Computed values

| Formula | Space group | Theory | Remark | Bulk modulus B_0 [GPa] |
|---|---|---|---|---|
| tetragonal AgAu₂Mg₂Sc₂Zn | P4̄m2 | PET-MAD-S 1.6 (machine-learned potential) | - | 78 |
| TaTi2InB | P4/mmm | HSE06 hybrid DFT | - | 159 |
| YAuSe2 | R-3m | DFT (PBEsol) | - | 50 |
| orthorhombic Ir₂RuW | Ama2 | DFT (PBEsol) | - | 376 |
| monoclinic S₃Sc₂SeZn | Cm | DFT (PBEsol) | - | 28 |
| triclinic AsGa₄In₂NP₄ | P1 | DFT (PBEsol) | - | 83 |
| tetragonal Bi₄KMg₄Rb₃ | I4mm | PET-MAD-S 1.6 (machine-learned potential) | - | 20 |
| tetragonal MnPtZr | P4/nmm | HSE06 hybrid DFT | not the ground state | 128 |
| Li2BaCaSbAs | C2/m | MACE-MPA-0 (machine-learned potential) | - | 37 |
| triclinic Hg₃MgSe₇Zn₃ | P1 | DFT (PBEsol) | - | 56 |
| orthorhombic AsBi₂Sb₅Ti₄ | Amm2 | DFT (PBEsol) | - | 97 |
| M'-LuO₄Ta | P2/c | PET-OMAD-S (machine-learned potential) | doubtful: this method may have relaxed the cell to another structure than the given one | 123 |
| PbHg3Se2Te2 | Cm | PET-OMat-S (machine-learned potential) | - | 26 |
| cubic CuMgP | F4̄3m | DFT (PBEsol) | - | 88 |
| tetragonal AgPd₂Zn | P4/mmm | HSE06 hybrid DFT | - | 130 |
| Cd2AsI | I-42d | PET-MAD-S 1.6 (machine-learned potential) | - | 30 |
| Ti6In2C | P4/mmm | DFT (PBEsol) | - | 135 |
| FrLaS2 | P63/mmc | DFT (PBEsol) | - | 40 |
| VWO5 | P4/n | HSE06+D3(BJ) | - | 30 |
| Ba2SrCaSe4 | Cmmm | PET-OMat-S+D3(BJ) (machine-learned potential) | - | 42 |
| Ti3ZnC | Pm-3m | DFT (PBEsol) | - | 162 |
| monoclinic Ag₄Ba₃S₆Sr | Cm | PET-OMAD-S (machine-learned potential) | - | 52 |
| AlGaV2O8 | C2/m | DFT (PBEsol) | - | 108 |
| tetragonal GeIrNiTi | I4̄m2 | PET-OMat-S (machine-learned potential) | - | 199 |